First-principles data

the reaction CCHCHCHC(C)CHC* → CCHC(C)CHCHCC* + H* on Ru(0001) precovered with 3.9 O per nm², 1.02 nm² cell | harmonic transition-state theory on r²SCAN+rVV10//rev-vdW-DF2 (remark: the same calculation in rev-vdW-DF2 missed its lab check on clean surfaces' barriers) | log10 of the forward rate constant in s⁻¹ at 200 °C -3.1 | log10 of the forward rate constant in s⁻¹ at 300 °C -0.2 | log10 of the forward rate constant in s⁻¹ at 400 °C 1.9
reaction Ni(cyclo[CCHCHCHCH])(Cp)* → Ni(Cp)* + cyclo[CCHCHCHCH]* on Ni-terminated δ-Ni2Si(100) (axes b < a < c) | harmonic transition-state theory on optB88-vdW//rev-vdW-DF2 (remark: the same calculation in rev-vdW-DF2 missed its lab check on barriers) | log10 of the forward rate constant in s⁻¹ at 200 °C 6.9 | log10 of the forward rate constant in s⁻¹ at 300 °C 8.0 | log10 of the forward rate constant in s⁻¹ at 400 °C 8.7 | log10(k_rev/s⁻¹) at 300 °C, per site at unit coverages 12.3
dissociation of adsorbed CH₂CHCH₂ into CH₂CCH₂* and H* on Si-terminated NiSi₂(111) | harmonic transition-state theory on r²SCAN+rVV10//rev-vdW-DF2 (remark: the same calculation in rev-vdW-DF2 missed its lab check on barriers) | log10 of the forward rate constant in s⁻¹ at 200 °C 2.2 | log10 of the forward rate constant in s⁻¹ at 300 °C 4.2 | log10 of the forward rate constant in s⁻¹ at 400 °C 5.6 | log10(k_rev/s⁻¹) at 300 °C, per site at unit coverages 3.3
hydrogenation of hfac* by H₂O* to hfacH* and OH* on Cu(111), Hhfac: hexafluoroacetylacetone (enol), hfac: hexafluoroacetylacetonate | harmonic transition-state theory on r²SCAN+rVV10//rev-vdW-DF2 (remark: the same calculation in rev-vdW-DF2 missed its lab check on barriers; a lower minimum lies just before the saddle) | log10 of the forward rate coefficient in s⁻¹ per surface site at 200 °C, for unit coverages of the reactants 8.4 | log10 of the forward rate coefficient in s⁻¹ per surface site at 300 °C, for unit coverages of the reactants 8.8 | log10 of the forward rate coefficient in s⁻¹ per surface site at 400 °C, for unit coverages of the reactants 9.0
surface reaction H₂_ads + Cl_ads → HCl_ads + H_ads on Rh(111) | harmonic transition-state theory on r²SCAN+rVV10//rev-vdW-DF2 (remark: the same calculation in rev-vdW-DF2 missed its lab check on barriers; only an estimate, as no saddle converged; the slab's lower magnetic state isn't used) | log10 of the forward rate coefficient in s⁻¹ per surface site at 200 °C, for unit coverages of the reactants -4.0 | log10 of the forward rate coefficient in s⁻¹ per surface site at 300 °C, for unit coverages of the reactants -1.0 | log10 of the forward rate coefficient in s⁻¹ per surface site at 400 °C, for unit coverages of the reactants 1.0 | log10(k_rev/s⁻¹) at 300 °C, per site at unit coverages 7.7
NH₃* → NH₂* + H* on Ir(111) | harmonic transition-state theory on rev-vdW-DF2 (remark: this method missed its lab check on barriers) | log10 of the forward rate constant in s⁻¹ at 200 °C 0.7 | log10 of the forward rate constant in s⁻¹ at 300 °C 2.7 | log10 of the forward rate constant in s⁻¹ at 400 °C 4.2 | log10(k_rev/s⁻¹) at 300 °C, per site at unit coverages 5.3 | log10 of the probability of reaction per surface impingement from the gas at 300 °C -2.2
CH₃NCH* → CH₃NC* + H* on Mo(321) | harmonic transition-state theory on rev-vdW-DF2 (remark: this method missed its lab check on barriers) | log10 of the forward rate constant in s⁻¹ at 200 °C 9.2 | log10 of the forward rate constant in s⁻¹ at 300 °C 9.9 | log10 of the forward rate constant in s⁻¹ at 400 °C 10.5 | log10(k_rev/s⁻¹) at 300 °C, per site at unit coverages 4.9
the reaction HCO* → CO* + H* on Si-terminated Mo3Si(110) | harmonic transition-state theory on rev-vdW-DF2 (remark: this method missed its lab check on barriers; the saddle is mainly another motion than the bond's breaking) | log10 of the forward rate constant in s⁻¹ at 200 °C 8.9 | log10 of the forward rate constant in s⁻¹ at 300 °C 9.8 | log10 of the forward rate constant in s⁻¹ at 400 °C 10.5 | log10(k_rev/s⁻¹) at 300 °C, per site at unit coverages 3.8
dissociation of adsorbed CH₃CHCH₂ into CH₃CHCH* and H* on Si-terminated NbSi₂(101̄2) | harmonic transition-state theory on optB88-vdW//rev-vdW-DF2 (remark: the same calculation in rev-vdW-DF2 missed its lab check on barriers) | log10 of the forward rate constant in s⁻¹ at 200 °C 5.4 | log10 of the forward rate constant in s⁻¹ at 300 °C 6.7 | log10 of the forward rate constant in s⁻¹ at 400 °C 7.7 | log10(k_rev/s⁻¹) at 300 °C, per site at unit coverages 3.1 | log10 of the probability of reaction per surface impingement from the gas at 300 °C -2.4
surface reaction Ti(NH₃)I_ads → Ti(NH₂)I_ads + H_ads on TiN(100), N/Ti termination | harmonic transition-state theory on RPBE//rev-vdW-DF2 | log10 of the forward rate constant in s⁻¹ at 200 °C 5.7 | log10 of the forward rate constant in s⁻¹ at 300 °C 6.8 | log10 of the forward rate constant in s⁻¹ at 400 °C 7.5 | log10(k_rev/s⁻¹) at 300 °C, per site at unit coverages 1.1
the reaction Ta(HCl)(NH)Cl* → Ta(NH)Cl* + HCl* on N-terminated ε-TaN(10-11) | harmonic transition-state theory on rev-vdW-DF2 (remark: this method missed its lab check on barriers; only an estimate, as no saddle converged; a reactant or product has no intact minimum) | log10 of the forward rate constant in s⁻¹ at 200 °C 9.0 | log10 of the forward rate constant in s⁻¹ at 300 °C 9.7 | log10 of the forward rate constant in s⁻¹ at 400 °C 10.2
reaction CHC* → CH* + C* on Co/Si-terminated CoSi(100) precovered with 12.8 Si per nm², 1.17 nm² cell | harmonic transition-state theory on optB88-vdW//rev-vdW-DF2 (remark: the same calculation in rev-vdW-DF2 missed its lab check on clean surfaces' barriers; the barrier may be too high, as the path starts above the reactants' lowest state) | log10 of the forward rate constant in s⁻¹ at 200 °C 0.1 | log10 of the forward rate constant in s⁻¹ at 300 °C 2.5 | log10 of the forward rate constant in s⁻¹ at 400 °C 4.1